Simulation summary

We ran optB88-vdW on Mg2IrZnO6 (space group R3) (+1.5% shear strain between [11-20] and [0001]) and found that its density of states within about 0.2 eV of the Fermi level is 0.711 states/eV per atom. We ran DFT (LDA) on ScRhGeAl4 (space group P4/mmm) and found that its density of states within about 0.2 eV of the Fermi level is 0.330 states/eV per atom. We ran DFT-r2SCAN on V$_{2}$MoZrN$_{4}$ (space group P$\bar{6}$m2, No. 187) and found that its density of states within about 0.2 eV of the Fermi level is 0.599 states/eV per atom, its shear modulus (Hill average) is 172.3 GPa, its Young's modulus (Hill average) is 435.6 GPa, its elastic constant C11 is 495.4 GPa, its elastic constant C12 is 186.3 GPa and its elastic constant C13 is 202.8 GPa. When Co$_{2}$AlSn$_{2}$ (space group P$\bar{3}$m1, No. 164) (+2% equibiaxial strain in (10$\bar{1}$0), other strain components zero) is calculated with DFT-HSE06, the density of states within about 0.2 eV of the Fermi level is 0.257 states/eV per atom, the energy relative to the unstrained cell is 12.59 meV/atom and the mean in-plane stress, positive in tension is 6.152 GPa. When Ru$_{2}$Nb$_{2}$C$_{3}$ (space group C2/m, No. 12) is calculated with DFT (LDA), the density of states within about 0.2 eV of the Fermi level is 0.378 states/eV per atom. We ran vdW-DF on Ni$_{3}$Li (space group I4/mmm, No. 139) and found that its density of states within about 0.2 eV of the Fermi level is 1.045 states/eV per atom, its spin polarisation near the Fermi level is -39.37 % and its largest spin moment on one atom is 0.443 μB. When La$_{2}$AlSi (space group Amm2, No. 38) ((010) biaxial strain, ε = -4.5%) is calculated with DFT-r2SCAN, the density of states within about 0.2 eV of the Fermi level is 0.634 states/eV per atom, the energy relative to the unstrained cell is 37.95 meV/atom and the mean in-plane stress, positive in tension is -5.085 GPa. When FeCo$_{2}$Pd (space group P3m1, No. 156) is calculated with HSEsol, the density of states within about 0.2 eV of the Fermi level is 0.446 states/eV per atom, the spin polarisation near the Fermi level is -51.01 % and the largest spin moment on one atom is 3.223 μB. When Sc$_{3}$FeGa$_{3}$Ge$_{2}$ (space group P$\bar{6}$2m, No. 189) ((10$\bar{1}$0) biaxial strain, ε = -2%) is calculated with DFT-r2SCAN, the density of states within about 0.2 eV of the Fermi level is 0.234 states/eV per atom, the energy relative to the unstrained cell is 9.983 meV/atom and the mean in-plane stress, positive in tension is -4.766 GPa. We ran DFT-r2SCAN on AgIn$_{2}$LaBi$_{2}$ (space group P$\bar{3}$m1, No. 164) (in the AgLi$_{2}$LaBi$_{2}$ lattice) and found that its density of states within about 0.2 eV of the Fermi level is 0.552 states/eV per atom. When Mn2SnGe (space group I4mm) (+3% biaxial strain in the (001) plane) is calculated with DFT (LDA), the density of states within about 0.2 eV of the Fermi level is 0.871 states/eV per atom and the mean Fermi velocity is 1.342 10⁵ m/s. We ran DFT-r2SCAN on AlTi (space group C2/m, No. 12) and found that its density of states within about 0.2 eV of the Fermi level is 0.888 states/eV per atom. We ran optB86b-vdW on Sc$_{4}$PdPt$_{2}$Ga (space group R$\bar{3}$m, No. 166) and found that its density of states within about 0.2 eV of the Fermi level is 0.606 states/eV per atom. We ran DFT-HSE06 on Zr5S4 (space group I4/m) and found that its density of states within about 0.2 eV of the Fermi level is 0.551 states/eV per atom. When YLu2Au3 (space group P4/mmm) is calculated with optB88-vdW, the density of states within about 0.2 eV of the Fermi level is 0.493 states/eV per atom. We ran DFT-PBEsol on CoSn$_{2}$ (space group I4/mcm, No. 140) ((100) biaxial strain, ε = -0.8%) and found that its density of states within about 0.2 eV of the Fermi level is 0.477 states/eV per atom, its energy relative to the unstrained cell is 1.797 meV/atom and its mean in-plane stress, positive in tension is -2.112 GPa. When CrPd$_{3}$ (space group I4/mmm, No. 139) (under an applied pressure of 7.5 GPa) is calculated with TM, the density of states within about 0.2 eV of the Fermi level is 1.134 states/eV per atom, the spin polarisation near the Fermi level is 45.85 % and the largest spin moment on one atom is 2.748 μB. We ran HISS on Ta$_{3}$W$_{3}$Mo$_{2}$ (space group Immm, No. 71) ([001] axis strained uniaxially by +2.4%) and found that its density of states within about 0.2 eV of the Fermi level is 0.469 states/eV per atom, its energy relative to the unstrained cell is 8.362 meV/atom and its uniaxial stress, positive in tension is 6.505 GPa. We ran vdW-DF-cx on VPtS$_{2}$Se$_{2}$ (space group Pm, No. 6) and found that its density of states within about 0.2 eV of the Fermi level is 0.367 states/eV per atom, its spin polarisation near the Fermi level is 69.94 % and its largest spin moment on one atom is 1.057 μB. We ran r2SCAN+rVV10 on PtSeTe (space group P3m1) and found that its density of states within about 0.2 eV of the Fermi level is 0.420 states/eV per atom. We ran r2SCAN+SOC on Rh$_{5}$Al$_{3}$ (space group Cmmm, No. 65) and found that its density of states within about 0.2 eV of the Fermi level is 0.537 states/eV per atom. When La2Cu2AlInGa4 (space group #25) (+0.75% biaxial strain in the (100) plane) is calculated with r2SCAN+D4, the density of states within about 0.2 eV of the Fermi level is 0.268 states/eV per atom. When Pt$_{3}$S$_{3}$TeSe$_{2}$ (space group Cm, No. 8) ((001) biaxial strain, ε = +1.6%) is calculated with r2SCAN-L, the density of states within about 0.2 eV of the Fermi level is 0.120 states/eV per atom. When La$_{2}$Ni$_{4}$PdSi$_{3}$ (space group P$\bar{4}$m2, No. 115) is calculated with WC, the density of states within about 0.2 eV of the Fermi level is 0.752 states/eV per atom. We ran LDA+SOC on Ga2AlN2As (space group P3m1) and found that its density of states within about 0.2 eV of the Fermi level is 0.155 states/eV per atom. When CoCuP (space group F$\bar{4}$3m, No. 216) (in the CoCuAs lattice) is calculated with r2SCAN+rVV10, the density of states within about 0.2 eV of the Fermi level is 0.431 states/eV per atom, the mean Fermi velocity is 6.131 10⁵ m/s, the spin polarisation near the Fermi level is 5.55 % and the largest spin moment on one atom is 1.475 μB. We ran DFT-PBEsol on VFeIrNi (space group Pmmm, No. 47) ((001) biaxial strain, ε = -1%) (remark: doubtful) and found that its density of states within about 0.2 eV of the Fermi level is 0.630 states/eV per atom, its mean Fermi velocity is 3.251 10⁵ m/s, its spin polarisation near the Fermi level is -34.71 %, its largest spin moment on one atom is 1.984 μB, its energy relative to the unstrained cell is 3.124 meV/atom and its mean in-plane stress, positive in tension is -3.975 GPa. When VRh (space group P4/mmm, No. 123) ([100] axis strained uniaxially by +1%) is calculated with optB88-vdW, the density of states within about 0.2 eV of the Fermi level is 1.147 states/eV per atom, the mean Fermi velocity is 4.242 10⁵ m/s, the energy relative to the unstrained cell is 1.244 meV/atom and the uniaxial stress, positive in tension is 2.883 GPa. We ran WC on Sc$_{2}$C (space group P$\bar{3}$m1, No. 164) (-2.25% equibiaxial strain in (0001), other strain components zero) and found that its density of states within about 0.2 eV of the Fermi level is 0.843 states/eV per atom and its mean Fermi velocity is 2.146 10⁵ m/s. When HgSb2 (space group P-3m1) is calculated with WC, the density of states within about 0.2 eV of the Fermi level is 0.376 states/eV per atom and the mean Fermi velocity is 9.769 10⁵ m/s. We ran DFT-PBEsol on Ta$_{2}$Nb$_{3}$Hg (space group Cmmm, No. 65) and found that its density of states within about 0.2 eV of the Fermi level is 0.932 states/eV per atom, its shear modulus (Hill average) is 63.98 GPa, its Young's modulus (Hill average) is 172.2 GPa, its Poisson's ratio (Hill average) is 0.345, its longitudinal speed of sound in a polycrystal is 4.552 km/s and its transverse speed of sound in a polycrystal is 2.211 km/s. When PtTaS$_{2}$Te$_{2}$ (space group P3m1, No. 156) is calculated with rev-vdW-DF2, the density of states within about 0.2 eV of the Fermi level is 0.578 states/eV per atom.